Calculations on BaSrAg2P2 (P-3m1) with LDA yield a Hill-averaged shear modulus G_H of 43.91 GPa, a Hill-averaged Young's modulus of 109.2 GPa, a C11 of 157.4 GPa, a C12 of 50.88 GPa, a C13 of 40.10 GPa and a C33 of 89.28 GPa. Calculations on TaNiPt (C2/m) (at 6 GPa) with r²SCAN yield a distance from tantalum to the furthest atom in its first coordination sphere of 2.803 Å and a relative volume change of -2.346 %. With r²SCAN, we obtain for Cd5Sn3 (P4/mmm) a D_calc of 7.911 g/cm^3, a mean nearest-neighbour (NN) spacing of 3.171 Å, an a-axis lattice constant of 3.257 Å, a c of 18.17 Å and a mean Cd-site bond distance (CN = 12) of 3.223 Å. Calculations on In2STe2 (R-3m) with rev-vdW-DF2 yield a formation enthalpy of -0.30 eV/atom. With PBEsol, we obtain for PrAuAl₃ (I4mm) a spin polarization ratio near the Fermi energy of 82.12 % and a largest on-site spin moment of 2.073 Bohr magnetons. Calculations on Fe₂Rh₅Pd (I4/mmm) with r²SCAN yield a formation enthalpy of -0.07 eV/atom. Calculations on Mn₂SiSe₄ (I4̄2m) with MVS yield a magnetization M of 0.00 Bohr magnetons per atom. Calculations on Ca₄HgTe₄S (Immm) with HSE06 yield a mean atomic volume of 30.2 Å3/atom.